When MoGdO4F [P21/c, monoclinic] is calculated with r²SCAN, the electric field gradient V_zz at Gd is 9.35 ×10²¹ V/m², the gadolinium electric field gradient (EFG) asymmetry parameter is 0.59, the magnitude of the Gd quadrupole coupling constant is 287 MHz, the highest pure quadrupole resonance frequency of gadolinium is 152 MHz, the electric field gradient V_zz at Mo is 5.47 ×10²¹ V/m² and the molybdenum electric field gradient (EFG) asymmetry parameter is 0.76. We ran r²SCAN on InZr4SiC2 [P-6m2, hexagonal] and found that its electric field gradient V_zz at C is 0.15 ×10²¹ V/m² and its carbon electric field gradient (EFG) asymmetry parameter is 0.00. We ran r²SCAN on BaNi2Ge2 [C2/m] and found that its electric field gradient V_zz at Ba is -12.7 ×10²¹ V/m², its barium electric field gradient (EFG) asymmetry parameter is 0.70, its magnitude of the Ba quadrupole coupling constant is 72.5 MHz, its highest pure quadrupole resonance frequency of barium is 39.1 MHz, its electric field gradient V_zz at Ni is 3.00 ×10²¹ V/m² and its nickel electric field gradient (EFG) asymmetry parameter is 0.27. When 2H-silver gallium oxide is calculated with r²SCAN, the electric field gradient V_zz at O is 2.62 ×10²¹ V/m², the oxygen electric field gradient (EFG) asymmetry parameter is 0.00, the magnitude of the O quadrupole coupling constant is 1.62 MHz and the highest pure quadrupole resonance frequency of oxygen is 0.487 MHz. When AlNiBi2O6 [R3, rhombohedral] is calculated with r2SCAN+U, the electric field gradient V_zz at Al is 0.54 ×10²¹ V/m², the aluminum electric field gradient (EFG) asymmetry parameter is 0.07, the magnitude of the Al quadrupole coupling constant is 1.92 MHz, the highest pure quadrupole resonance frequency of aluminum is 0.576 MHz, the electric field gradient V_zz at Ni is 0.32 ×10²¹ V/m² and the nickel electric field gradient (EFG) asymmetry parameter is 1. We ran r²SCAN on Ta4AlC2P [P-6m2] and found that its electric field gradient V_zz at P is -0.34 ×10²¹ V/m² and its phosphorus electric field gradient (EFG) asymmetry parameter is 0.00. When Zn2Au6Cu [P42/mnm, tetragonal] is calculated with r²SCAN, the electric field gradient V_zz at Cu is 1.22 ×10²¹ V/m², the copper electric field gradient (EFG) asymmetry parameter is 0.87, the magnitude of the Cu quadrupole coupling constant is 6.48 MHz, the highest pure quadrupole resonance frequency of copper is 3.63 MHz, the electric field gradient V_zz at Zn is 0.85 ×10²¹ V/m² and the zinc electric field gradient (EFG) asymmetry parameter is 0.38. When Sn4Cu3PdCa2 [P-4m2, tetragonal] is calculated with r²SCAN, the electric field gradient V_zz at Ca is 0.55 ×10²¹ V/m², the calcium electric field gradient (EFG) asymmetry parameter is 0.56, the magnitude of the Ca quadrupole coupling constant is 0.547 MHz, the highest pure quadrupole resonance frequency of calcium is 0.113 MHz, the electric field gradient V_zz at Pd is 1.45 ×10²¹ V/m² and the palladium electric field gradient (EFG) asymmetry parameter is 0.00. We ran r²SCAN on FeGe4P4 [P1, triclinic] and found that its electric field gradient V_zz at Fe is 1.67 ×10²¹ V/m² and its iron electric field gradient (EFG) asymmetry parameter is 0.24. When MnAsO2At [P21/m, monoclinic] is calculated with r²SCAN, the electric field gradient V_zz at Mn is -4.35 ×10²¹ V/m², the manganese electric field gradient (EFG) asymmetry parameter is 0.19, the magnitude of the Mn quadrupole coupling constant is 34.7 MHz, the highest pure quadrupole resonance frequency of manganese is 10.3 MHz, the electric field gradient V_zz at As is -22.9 ×10²¹ V/m² and the arsenic electric field gradient (EFG) asymmetry parameter is 0.77. We ran r²SCAN on UTlLiS3 [Cmcm, orthorhombic] and found that its electric field gradient V_zz at Li is -0.081 ×10²¹ V/m², its lithium electric field gradient (EFG) asymmetry parameter is 0.56, its magnitude of the Li quadrupole coupling constant is 0.078 MHz, its highest pure quadrupole resonance frequency of lithium is 0.041 MHz, its electric field gradient V_zz at Tl is -4.16 ×10²¹ V/m² and its thallium electric field gradient (EFG) asymmetry parameter is 0.67. We ran r²SCAN on InIrLa [Pnma, orthorhombic] and found that its electric field gradient V_zz at La is 5.11 ×10²¹ V/m², its lanthanum electric field gradient (EFG) asymmetry parameter is 0.07, its magnitude of the La quadrupole coupling constant is 25.4 MHz, its highest pure quadrupole resonance frequency of lanthanum is 5.45 MHz, its electric field gradient V_zz at In is -8.60 ×10²¹ V/m² and its indium electric field gradient (EFG) asymmetry parameter is 0.32. When MnFeAl2 [Pmmm] is calculated with r²SCAN, the electric field gradient V_zz at Al is -0.57 ×10²¹ V/m², the aluminum electric field gradient (EFG) asymmetry parameter is 0.02, the magnitude of the Al quadrupole coupling constant is 2.01 MHz and the highest pure quadrupole resonance frequency of aluminum is 0.604 MHz. When Ba3Ga2Sb4 [C2/c] is calculated with r2SCAN+rVV10, the electric field gradient V_zz at Ga is 1.17 ×10²¹ V/m², the gallium electric field gradient (EFG) asymmetry parameter is 0.77, the magnitude of the Ga quadrupole coupling constant is 4.83 MHz and the highest pure quadrupole resonance frequency of gallium is 2.64 MHz. When CaCoGa [P4/nmm] is calculated with r²SCAN, the electric field gradient V_zz at Ca is -0.02 ×10²¹ V/m², the electric field gradient V_zz at Co is 3.73 ×10²¹ V/m², the cobalt electric field gradient (EFG) asymmetry parameter is 0.00, the magnitude of the Co quadrupole coupling constant is 37.9 MHz, the highest pure quadrupole resonance frequency of cobalt is 8.12 MHz and the electric field gradient V_zz at Ga is 2.74 ×10²¹ V/m². When NaSr3CoO6 [R-3c] is calculated with r2SCAN+U, the electric field gradient V_zz at O is 12.3 ×10²¹ V/m², the oxygen electric field gradient (EFG) asymmetry parameter is 0.22, the magnitude of the O quadrupole coupling constant is 7.63 MHz and the highest pure quadrupole resonance frequency of oxygen is 2.27 MHz.